{"formula": "B1 F2 Li1 O1", "sg": "Cmc2₁", "xc": "GGA-PBE", "atomic volume [A^3/atom]": 11}
{"formula": "Al1 F9 V2", "sg": "P3̄m1", "xc": "r2SCAN+U", "atomic volume [A^3/atom]": 14}